First-principles data

PET-OMat-S (machine-learned potential) gives Al2AsSb in R3m, rhombohedral an elastic stiffness coefficient c44 of 28.77 GPa, a Poisson's ratio νH in the Hill approximation of 0.262, an empirical-model Hv of 4.803 GPa, a longitudinal wave speed cL in a polycrystal of 5.041 km/s, a polycrystalline transverse sound velocity of 2.863 km/s and a Debye temperature ΘD from the average sound velocity of 316.6 K.
MACE-MPA-0 (machine-learned potential) predicts that ZnHf2Mg in P4mm, tetragonal has an elastic stiffness coefficient c44 of 61.93 GPa, a Poisson's ratio νH in the Hill approximation of 0.266, a longitudinal wave speed cL in a polycrystal of 3.853 km/s, a polycrystalline transverse sound velocity of 2.175 km/s and a Debye temperature ΘD from the average sound velocity of 264.1 K.
DFT (LDA) gives RhTiAs in F-43m, cubic an elastic stiffness coefficient c44 of 77.63 GPa, a Poisson's ratio νH in the Hill approximation of 0.351, a longitudinal wave speed cL in a polycrystal of 5.852 km/s, a polycrystalline transverse sound velocity of 2.805 km/s and a Debye temperature ΘD from the average sound velocity of 371.4 K.
SevenNet-0 (machine-learned potential) gives SnCsO6I in P312, trigonal an elastic stiffness coefficient c44 of 7.97 GPa, a Poisson's ratio νH in the Hill approximation of 0.289, a longitudinal wave speed cL in a polycrystal of 3.522 km/s, a polycrystalline transverse sound velocity of 1.918 km/s and a Debye temperature ΘD from the average sound velocity of 237.2 K.
MACE-MPA-0 (machine-learned potential) predicts that Mo2NbTa3 in P4/mmm, tetragonal has an elastic stiffness coefficient c44 of 36.81 GPa, a Poisson's ratio νH in the Hill approximation of 0.386, a longitudinal wave speed cL in a polycrystal of 4.850 km/s, a polycrystalline transverse sound velocity of 2.089 km/s and a Debye temperature ΘD from the average sound velocity of 271.4 K.
hybrid DFT (HSE06) gives AgPtZrMg in F-43m, cubic an elastic stiffness coefficient c44 of 49.87 GPa, a Poisson's ratio νH in the Hill approximation of 0.366, a longitudinal wave speed cL in a polycrystal of 4.298 km/s, a polycrystalline transverse sound velocity of 1.978 km/s and a Debye temperature ΘD from the average sound velocity of 253.3 K.
MACE-MPA-0 (machine-learned potential) predicts that Hf2FeLiO6 in R3, rhombohedral has an elastic stiffness coefficient c44 of 44.73 GPa, a Poisson's ratio νH in the Hill approximation of 0.309, a longitudinal wave speed cL in a polycrystal of 5.190 km/s, a polycrystalline transverse sound velocity of 2.729 km/s and a Debye temperature ΘD from the average sound velocity of 400.8 K.
rev-vdW-DF2 predicts that MoTa2Nb in Fm-3m, cubic has an elastic stiffness coefficient c44 of 43.10 GPa, a Poisson's ratio νH in the Hill approximation of 0.387, a longitudinal wave speed cL in a polycrystal of 4.633 km/s, a polycrystalline transverse sound velocity of 1.993 km/s and a Debye temperature ΘD from the average sound velocity of 259.6 K.
SevenNet-l3i5 (machine-learned potential) gives Ca2SrSb2 in P-3m1, trigonal an elastic stiffness coefficient c44 of 17.79 GPa, a Poisson's ratio νH in the Hill approximation of 0.345, a longitudinal wave speed cL in a polycrystal of 3.591 km/s, a polycrystalline transverse sound velocity of 1.746 km/s and a Debye temperature ΘD from the average sound velocity of 176.0 K.
PET-OMat-S (machine-learned potential) gives ZrSc2SrO6 in P-3m1, trigonal an elastic stiffness coefficient c44 of 52.54 GPa, a Poisson's ratio νH in the Hill approximation of 0.338, a longitudinal wave speed cL in a polycrystal of 6.852 km/s, a polycrystalline transverse sound velocity of 3.388 km/s and a Debye temperature ΘD from the average sound velocity of 470.5 K.
PET-OMat-S (machine-learned potential) predicts that ZnMgSr in P4/nmm, tetragonal has an elastic stiffness coefficient c44 of 17.60 GPa, a Poisson's ratio νH in the Hill approximation of 0.290, a longitudinal wave speed cL in a polycrystal of 3.499 km/s, a polycrystalline transverse sound velocity of 1.902 km/s and a Debye temperature ΘD from the average sound velocity of 206.3 K.
PET-OMat-S (machine-learned potential) gives Al4As3Sb in P3m1 an elastic stiffness coefficient c44 of 29.50 GPa, a Poisson's ratio νH in the Hill approximation of 0.260, an empirical-model Hv of 5.167 GPa, a longitudinal wave speed cL in a polycrystal of 5.301 km/s, a polycrystalline transverse sound velocity of 3.019 km/s and a Debye temperature ΘD from the average sound velocity of 341.1 K.
CHGNet 0.3.0 (machine-learned potential) gives MoLa3O6 in R-3, rhombohedral (remark: not the ground state; doubtful: it relaxed to a cell whose proportions differ from the given one's by over 8%) an elastic stiffness coefficient c44 of 32.61 GPa, a frequency of the highest optical mode at Γ in the computed cell of 486.6 1/cm, a Poisson's ratio νH in the Hill approximation of 0.357, a longitudinal wave speed cL in a polycrystal of 5.039 km/s, a polycrystalline transverse sound velocity of 2.378 km/s and a Debye temperature ΘD from the average sound velocity of 315.1 K.
PET-OMat-S (machine-learned potential) predicts that PtMg2SrGe in I4mm, tetragonal has an elastic stiffness coefficient c44 of 20.22 GPa, a Poisson's ratio νH in the Hill approximation of 0.321, a longitudinal wave speed cL in a polycrystal of 3.859 km/s, a polycrystalline transverse sound velocity of 1.982 km/s and a Debye temperature ΘD from the average sound velocity of 232.4 K.
DFT (r2SCAN) gives AgPdSc2 in Fm-3m, cubic an elastic stiffness coefficient c44 of 37.72 GPa, a Poisson's ratio νH in the Hill approximation of 0.353, a longitudinal wave speed cL in a polycrystal of 4.747 km/s, a polycrystalline transverse sound velocity of 2.264 km/s and a Debye temperature ΘD from the average sound velocity of 284.6 K.
MACE-MPA-0 (machine-learned potential) gives AgLaOSe in P4/nmm, tetragonal an elastic stiffness coefficient c44 of 25.47 GPa, a Poisson's ratio νH in the Hill approximation of 0.300, a longitudinal wave speed cL in a polycrystal of 3.958 km/s, a polycrystalline transverse sound velocity of 2.114 km/s and a Debye temperature ΘD from the average sound velocity of 258.5 K.